DFT results

We ran DFT-PBEsol on a neutral Al vacancy defect (site 4 of 4) in indium aluminum antimonide InAl₄Sb₅ (Cm) (30-atom cell) (remark: doubtful) and found that its net spin moment of the cell is 0.026 μB and its largest spin moment on one atom is 0.002 μB.
We ran DFT-PBE on a neutral Se vacancy (site 4 of 8) in HfZrTi2Se8 (Pm) (24-atom cell) (remark: doubtful) and found that its net spin moment of the cell is 1.923 μB and its largest spin moment on one atom is 0.451 μB.
When a N-for-O substitution (site 2 of 2) in scandium indium gallium oxide ScInGa₂O₆ (R3) (8.33% N) is calculated with DFT-PBEsol, the net spin moment of the cell is 0.998 μB and the largest spin moment on one atom is 0.510 μB.
We ran AM05 on a F-for-O substitution (4-fold site) in strontium ruthenium hafnium oxide Sr₂RuHfO₆ (I4/m) (8.33% F) and found that its net spin moment of the cell is 2.904 μB and its largest spin moment on one atom is 0.820 μB.
We ran DFT-r2SCAN on a neutral F vacancy defect in AgHF₂ (R3̄m) (52-atom cell) and found that its net spin moment of the cell is 1 μB and its largest spin moment on one atom is 0.058 μB.
When neutral interstitial F in tetragonal rutile SnO₂ (24-atom cell) is calculated with r²SCAN+rVV10, the net spin moment of the cell is 1 μB and the largest spin moment on one atom is 0.337 μB.
When neutral interstitial F in Ge₃Si₇ (Cm) (30-atom cell) is calculated with DFT (LDA) (remark: doubtful), the net spin moment of the cell is 0.000 μB and the largest spin moment on one atom is 0.000 μB.
When an In-for-W substitution (site 3 of 4) in W₄S₅Se₃ (Pm) (12.5% In) is calculated with PBE+D3(BJ), the net spin moment of the cell is 0.997 μB and the largest spin moment on one atom is 0.109 μB.
When Bi substituting for Si in CrSiTe3 (R-3) (1 in 6) is calculated with PBE+rVV10L+U (remark: doubtful: the moment doesn't fit the electron count, so bands are partly filled on this k-mesh), the net spin moment of the cell is 17.93 μB and the largest spin moment on one atom is 3.605 μB.
We ran DFT-PBE on W substituting for Ta in Al2TaNbO8 (Pnc2) (1 in 4) and found that its net spin moment of the cell is 1 μB.
When a neutral C vacancy defect (next to 1 Si) in SnSiC₂ (P3m1) (32-atom cell) is calculated with DFT-PBEsol (remark: doubtful), the net spin moment of the cell is 0.436 μB and the largest spin moment on one atom is 0.083 μB.
We ran HSE03 on a neutral Si vacancy defect in beta-Si₃N₄ (28-atom cell) (remark: doubtful) and found that its net spin moment of the cell is 2.001 μB.